DFT results

| Crystal | Symmetry | Case | Method | Remark | Electron affinity [eV] |
|---|---|---|---|---|---|
| Gd5Y11O24(0 1 -1) surface | P1 | terminated by Y3O3 over GdO3, from the bulk band edges | HSE06 | - | 0.2 |
| Ba4Ge3S9Cl2(10-10) surface | P6_3 | terminated by S (out of BaS) over a half-occupied layer of Cl, Ba (out of BaS) and S, from the bulk band edges | r2SCAN+rVV10 | - | 3.8 |
| Sr2CuO3(1 0 1) surface | Immm | terminated by Sr over O, from the bulk band edges | r2SCAN | The ionisation energy lies outside the usual range, so it may be wrong | 0.5 |
| Ga2TeSe2(1 1 0) surface | I4_1md | terminated by a half-occupied layer of Se over Ga, from the bulk band edges | HSE06 | - | 3.4 |
| Hg2CdZnS4 | I-42m | (110) surface, ending in S over 2 Hg, from the bulk band edges | r2SCAN | - | 5.4 |
| BaSnF6(01-12) surface | R-3 | terminated by F over F, from the bulk band edges | HSE06 | - | 3.3 |
| RbUO3Cl(0 0 1) surface | P2_1/m | terminated by Cl over RbO, from the bulk band edges | HSE06 | - | 4.2 |
| Ag2AlBS4(1 0 1) surface | I-4 | terminated by Ag over S, from the bulk band edges | HSE06 | - | 2.9 |